Computed values

SiH2(NMe2)2 adsorbed on Si(111), with one H on each top Si atom, coverage 0.87 per nm², intact / r2SCAN+rVV10 / deformation energy of the surface 0.01 eV / deformation energy of the adsorbate 0.03 eV / interaction energy of the deformed adsorbate and surface -0.43 eV / nonlocal dispersion term of the adsorption energy -0.35 eV
C2H4 on Ge(100)-(2×1) where every dimer carries one OH on one atom and one H on the other, the OH always on the same side of the row, not dissociated, surface concentration 0.78E14 cm-2 / r2SCAN+rVV10 (remark: at best metastable, as a reacted form is lower in r2SCAN+rVV10) / deformation energy of the surface 0.02 eV / deformation energy of the adsorbate 0.00 eV / interaction energy of the deformed adsorbate and surface -0.35 eV / nonlocal dispersion term of the adsorption energy -0.12 eV / zero-point energy change on adsorption 0.04 eV / highest harmonic wavenumber of the adsorbate 3223 cm-1
SiH3(NMe2) adsorbed on α-cristobalite SiO2(101) with 4.9 NH2 per nm², not dissociated, surface concentration 0.61E14 cm-2 / r2SCAN+rVV10 (remark: the surface is metastable, as it has a lower form) / deformation energy of the surface 0.05 eV / deformation energy of the adsorbate 0.02 eV / interaction energy of the deformed adsorbate and surface -0.58 eV / nonlocal dispersion term of the adsorption energy -0.27 eV
H2O2 adsorbed on aminated monoclinic HfO2(001), with 3.8 bridging NH2 and 3.8 bridging OH per nm², coverage 0.95 per nm², intact / r2SCAN+rVV10 (remark: the surface is metastable, as it has a lower form) / deformation energy of the surface 0.16 eV / deformation energy of the adsorbate 0.09 eV / interaction energy of the deformed adsorbate and surface -1.36 eV / nonlocal dispersion term of the adsorption energy -0.23 eV / zero-point energy change on adsorption 0.07 eV / highest harmonic wavenumber of the adsorbate 3548 cm-1
SiMe3Cl adsorbed on GaN(0001), with three Cl for every four top Ga atoms, not dissociated, surface concentration 0.95E14 cm-2 / r2SCAN+rVV10 (remark: the slab has an unscreened polarization field) / deformation energy of the surface 0.00 eV / deformation energy of the adsorbate 0.00 eV / interaction energy of the deformed adsorbate and surface -0.36 eV / nonlocal dispersion term of the adsorption energy -0.27 eV